Calculated properties

Task: estimate the HSE06 ΔSCF on r2SCAN+rVV10 geometries result for a surface Hf atom (bonded to 6 O, and to O and C of the adsorbate; 0.9 Å below the adsorbate-free surface's top heavy atom) beside intact adsorbed CO2 on pristine (-111) facet of m-HfO2 (θ = 0.76 nm⁻²) (remark: its lab check passed, but had no case like this; less sure for a transition metal in a compound).
Answer: core-level Hf 4f7/2 binding-energy shift (relative to the substrate's own line) 0.34 eV

Q: What does r2SCAN give for fcc Al(111) under a thin melt-quenched SiO2 layer deposited with about 4 extra O atoms per nm² (layer coverage 42 nm⁻², mean over 2 configurations, surface supercell area 111 Å²) (remark: not checked against measurements; a learned potential made the layer)?
A: The fraction of reflected electrons that keep their in-plane wavevector is 0.32 and the fraction of electrons reflected into another band is 0.10.

Q: What does HSE06 on r2SCAN+rVV10 geometries give for Ti-doped t-Hf0.5Zr0.5O2 (P42/nmc, 6.25% Ti on cation sites) (σ = 0, single SQS configuration, Hf15Zr15Ti2O64) (remark: the same calculation in r2SCAN+rVV10 missed its lab check)?
A: The energy relative to the polar Pca21 phase is 37.4 meV per formula unit.

Q: What does r2SCAN give for an In atom (neighbours O at 2.07, 2.12, 2.12 and 2.28 Å; H at 1.98 and 2.10 Å; nearest metal Zn at 3.14 Å; 1.98 Å from the defect) at an O vacancy holding two H (charge 0; as two H on metals; the missing O was bonded to 3 In; nearest metals In at 2.0 Å, In at 2.1 Å, In at 2.3 Å, In at 2.8 Å and In at 3.3 Å) in amorphous oxide of In and Zn in the atomic ratio 5:1 (remark: not checked against measurements; a learned potential made the glass; with the core hole its sign may differ)?
A: The initial-state In 1s binding-energy shift (relative to its element's mean in the defect-free film) is 0.51 eV and the initial-state In 1s binding-energy shift (relative to the same atom without the defect) is 0.49 eV.

Task: estimate the r2SCAN on HSE06 geometries result for N on O's site next to interstitial H in rutile GeO2 (P42/mnm) (charge +1, spin 1/2, about Cs symmetry, nucleus: Ge with 5 O at 1.82 to 2.05 Å and 1 N at 1.90 Å, 1.9 Å from the atom with the most spin, mean of 2 alike) (remark: the isotropic part lacks core polarization).
Answer: isotropic ⁷³Ge hyperfine coupling a 20.6 MHz and axial ⁷³Ge hyperfine coupling b (A∥ = a + 2b) 0.54 MHz

Task: estimate the harmonic transition-state theory on r2SCAN+rVV10//rev-vdW-DF2 result for the ring-opening step cyclo[C(C)CCCHCHCH]* -> CCCHCHCHCC* on the Ru(10-15) surface (remark: the same calculation in rev-vdW-DF2 missed its lab check on barriers).
Answer: log10 of the forward rate constant in s⁻¹ (200 °C) 4.2, log10 of the forward rate constant in s⁻¹ (300 °C) 5.9, log10 of the forward rate constant in s⁻¹ (400 °C) 7.0 and log10 of the backward rate constant in s⁻¹ (300 °C) 6.3

Q: What does B2GP-PLYP-D3(BJ)//ωB97X-D3(BJ) give for the gas-phase dissociation EtCp → C5H4 (SMILES [C]1C=CC=C1) + C2H5 (parent molecule: ethylcyclopentadienyl radical) (remark: not checked against measurements)?
A: The bond dissociation energy at 0 K is 4.38 eV.

Q: What does PBE0-D3(BJ)//ωB97X-D3(BJ) give for dissociative electron attachment to gas-phase Al(OAc)3 forming OAc⁻ and Al(OAc)2 (remark: not checked against measurements)?
A: The thermochemical threshold energy at 0 K is 2.68 eV.

Q: What does scalar-relativistic r2SCAN give for the Ga + In system (two neutral atoms in free space) (lowest-lying electronic state obtained)?
A: The highest occupied orbital energy (1.3 Å apart) is -5.73 eV, the highest occupied orbital energy (1.4 Å apart) is -5.78 eV, the highest occupied orbital energy (1.5 Å apart) is -5.57 eV, the highest occupied orbital energy (1.6 Å apart) is -5.39 eV, the highest occupied orbital energy (1.8 Å apart) is -5.06 eV and the highest occupied orbital energy (2 Å apart) is -4.77 eV.

Q: What does r2SCAN+rVV10 give for orthorhombic antipolar HfO2 (space group No. 61, Pbca) containing silicon on 18.8% of its cation sites (σ = 0, single SQS configuration, Hf26Si6O64) (remark: not checked against measurements; the monoclinic phase is strongly distorted)?
A: The energy relative to the monoclinic phase is 89.0 meV per formula unit.

Q: What does r2SCAN+SOC give for PtPb (P63/mmc) (remark: not checked against measurements)?
A: The ballistic conductance per area (across the (0001) plane) is 0.542 ×10¹⁵ S/m², the ballistic conductance per area (across the (10-10) plane) is 0.788 ×10¹⁵ S/m², the ballistic conductance per area (across the (11-20) plane) is 0.783 ×10¹⁵ S/m², the ballistic conductance per area (across the (10-11) plane) is 0.706 ×10¹⁵ S/m² and the ballistic conductance per area (mean over all planes) is 0.700 ×10¹⁵ S/m².

Q: What does r2SCAN (VASP) give for Si on C's site at the intrinsic stacking fault on (111) in silicon carbide (F-43m, #216) (0 charge state, referenced to the corresponding site in the bulk) (remark: not checked against measurements)?
A: The site energy (0.3 Å from the fault's middle towards the anion face, in hexagonal stacking) is -0.014 eV, the site energy (2.2 Å from the fault's middle towards the cation face, in hexagonal stacking) is 0.006 eV, the site energy (2.8 Å from the fault's middle towards the anion face, in cubic stacking) is -0.023 eV, the site energy (4.7 Å from the fault's middle towards the cation face, in cubic stacking) is 0.004 eV and the site energy (12.3 Å from the fault's middle towards the cation face, in cubic stacking) is 0.000 eV.

Q: What does BEEF-vdW on rescaled rev-vdW-DF2 geometries give for the Si-terminated IrSi(011) surface with one Si atom at 1.5 Å depth replaced by Ru (shortest axis b, longest axis c) (remark: the same calculation in rev-vdW-DF2 missed its lab check on pure metals; a whole plane shifted sideways, so it may depend on the slab's size)?
A: The substitution energy (Ru taken from solid Ru, Si returned to solid Si) is 2.75 eV.

Task: estimate the r2SCAN on HSE06 geometries result for a substitutional N atom adjacent to a substitutional B atom in silicon (charge -1, spin 1/2, about C3v symmetry, nucleus: Si with 4 Si at 2.36 to 2.39 Å, 8.16 Å from the atom with the most spin, mean of 6 alike) (remark: sensitive to the k-mesh; rough, as it's sensitive to the k-mesh; the isotropic part lacks core polarization).
Answer: isotropic ²⁹Si hyperfine coupling a -6.15 MHz and axial ²⁹Si hyperfine coupling b (A∥ = a + 2b) -0.13 MHz

Q: What does rev-vdW-DF2 give for CH2CH adsorbate on Mo3Si(110), Si-terminated?
A: The shortest bond from adsorbate C to surface Si is 1.87 Å, the shortest bond from adsorbate C to surface Mo is 2.42 Å, the longest C-H bond length within the adsorbate is 1.10 Å and the C-C bond length within the adsorbate is 1.39 Å.

Q: What does r2SCAN+rVV10//rev-vdW-DF2 give for cyclo-[C(CH2CH3)CH2CH2CH2CH] on Si-terminated NiSi2(111) (remark: the same calculation in rev-vdW-DF2 missed its lab check)?
A: The adsorption energy (negative if bound) is -1.25 eV and the formation energy (against CH4(g) and H2(g)) is 5.40 eV.